Task: estimate the r²SCAN result for a neutral W vacancy (site 3 of 3) in V3W3N4 [P4mm] (40-atom cell).
Answer: mean outward shift of the defect site's first shell of neighbours -0.001 Å and largest shift of a host atom 0.126 Å

Task: estimate the PBEsol result for S on the P site (S_P) (site 1 of 3) in Ca2Ir3P4Rh [C222] (1 in 12).
Answer: substitution energy 0.70 eV

Q: What does rev-vdW-DF2 give for a sheet of Hf2Zr3Se4Te6 [Cm] (2 layers)?
A: The calculated band gap is 0.00 eV.

Q: What does r²SCAN give for the (10-10) surface plane of Mg2Rh [P-62m] (6.5 Å film)?
A: The surface energy is 1.34 J/m2.

Task: estimate the r²SCAN result for Ge on the Ga site (Ge_Ga) in ordered In0.75Ga0.25P [P-4m2] (1 in 4) (remark: doubtful).
Answer: substitution energy 1.54 eV

Q: What does PBEsol give for Br6K2Os [C2/m]?
A: The formation energy is -1.02 eV/atom.

Q: What does rev-vdW-DF2 give for a (101) surface slab of In2Pt (about 11 Å thick, with Ga for the outermost In) (remark: doubtful)?
A: The density of states within about 0.2 eV of the Fermi level is 0.464 states/eV per atom.

Q: What does PBEsol give for the (100) surface of MnCo4Ni4 [I4/mmm] (3.7 Å film) (remark: doubtful)?
A: The net magnetic moment is 1.45 μB/atom.

Q: What does r2SCAN+SOC give for the (001) surface of BaSr2Pd [Cmcm] (5.2 Å film)?
A: The work function is 2.37 eV.

Task: estimate the r2SCAN+rVV10 result for the (110) surface of Mn2FePdNi2 [P4mm] (3.9 Å film).
Answer: net magnetic moment 2.25 μB/atom

Task: estimate the r²SCAN result for a neutral Sb antisite on the Cu site (Sb_Cu) in CuSb3Zr5 [P6_3/mcm] (36-atom cell, from the pure elements).
Answer: formation energy -0.56 eV

Task: estimate the r²SCAN result for the (100) surface plane of BaGa3Pt [I4mm] (11.2 Å film).
Answer: work function 3.52 eV

Task: estimate the rev-vdW-DF2 result for Pb4Sn4Te5Se3 [Cm].
Answer: formation energy -0.37 eV/atom

Task: estimate the r²SCAN result for a neutral Y vacancy defect (Vac_Y) (next to 3 As, 2 P and 1 S) in As4P3SY8 [R-3m] (32-atom cell).
Answer: density of states within about 0.4 eV of the Fermi level 0.201 states/eV per atom

Task: estimate the r2SCAN+SOC result for Pd on the Mo site (Pd_Mo) in WC-type CMo (1 in 18).
Answer: density of states within about 0.4 eV of the Fermi level 0.273 states/eV per atom

Task: estimate the PET-MAD-S 1.6+D3(BJ) (machine-learned potential) result for ordered CdSi0.5Ge0.5P0.5As1.5 [P1].
Answer: shear modulus (Hill average) 32.68 GPa, Young's modulus (Hill average) 84.49 GPa, highest zone-centre vibration of the computed cell 437.8 cm⁻¹, energy of mixing from Cd2Si2PAs3 and Cd2Ge2PAs3 in the C2 structure -1.696 meV/atom, Poisson's ratio (Hill average) 0.293 and longitudinal speed of sound in a polycrystal 4.658 km/s

Task: estimate the r²SCAN result for a neutral Br interstitial in KAs4O6Br [P6/mmm] (36-atom cell).
Answer: calculated widest gap near the Fermi level 2.705 eV and calculated gap between filled and empty levels 0.750 eV

Task: estimate the LDA result for C54 TiGe2 [Fddd] (remark: doubtful: it includes the strain energy of another functional's geometry).
Answer: formation energy -0.53 eV/atom

Q: What does r²SCAN give for Hf2Mo3N6Ti [P1]?
A: The density of states within about 0.4 eV of the Fermi level is 0.293 states/eV per atom.

Task: estimate the PBEsol+DMFT result for ZrNb2VN4 [Imm2].
Answer: calculated band gap 0.00 eV

Task: estimate the HSE06 result for the (100) surface plane of Ni4Sn6Y [I-42m] (10.1 Å film).
Answer: density of states within about 0.2 eV of the Fermi level 0.336 states/eV per atom

Q: What does r²SCAN give for Ba2Mg6Ge3 [P-62m]?
A: The formation energy is -0.40 eV/atom.

Task: estimate the r²SCAN result for the (100) surface of Y4CS3 [I4/mmm] (8.1 Å film).
Answer: mean distance to the nearest neighbour 2.563 Å, distance between the film's outermost nuclei 5.814 Å and shortest distance between two atoms 2.398 Å

Task: estimate the SG4 result for a neutral Pt vacancy defect (Vac_Pt) in CuPt2Y [P4/mmm] (32-atom cell, from the pure elements) (remark: doubtful: it includes the strain energy of another functional's geometry).
Answer: formation energy 2.22 eV

Task: estimate the PBEsol result for a (001) film of HfZr2Rh3 (about 15 Å thick (on the ordered crystal's own axes), with Co for the outermost Rh).
Answer: mean distance to the nearest neighbour 2.651 Å, height between the outermost atoms 12.18 Å and distance from a replaced site to the nearest atom of the rest of the film 2.544 Å

Q: What does MACE-MPA-0 (machine-learned potential) give for Se on the As site (Se_As) (site 2 of 2) in ordered InP0.4As0.6 [F222] (1 in 9)?
A: The substitution energy is -0.18 eV.

Q: What does HSEsol give for neutral interstitial O (O_i) in Ni3YZn2 [Cmmm] (36-atom cell)?
A: The density of states within about 0.4 eV of the Fermi level is 0.415 states/eV per atom.

Task: estimate the r2SCAN+D3(BJ) result for a neutral Cu antisite on the Si site (Cu_Si) in Cu3Si [Pmmn] (32-atom cell).
Answer: density of states within about 0.4 eV of the Fermi level 0.271 states/eV per atom

Task: estimate the HSE06 result for CaAgCuSi2 [I-4m2] (remark: doubtful: it includes the strain energy of another functional's geometry).
Answer: formation energy -0.29 eV/atom

Experiment gives undoped HgS (cinnabar (alpha), P3121) a band gap of 2.1 eV (direct).
Q: What does HSE06+D3(BJ) give for Sb on the Hg site (Sb_Hg) in α-HgS (1 in 12)?
A: The calculated widest gap near the Fermi level is 0.714 eV and the calculated gap between filled and empty levels is 0.000 eV.

Task: estimate the r²SCAN result for a neutral Cr vacancy defect (Vac_Cr) (site 3 of 3) in Cr5KSe8 [C2/m] (28-atom cell).
Answer: mean outward shift of the defect site's first shell of neighbours 0.078 Å and largest shift of a host atom 0.434 Å

Q: What does r²SCAN give for Ga2MgNb [P4/mmm]?
A: The lattice constant a is 4.113 Å and the lattice constant c is 3.890 Å.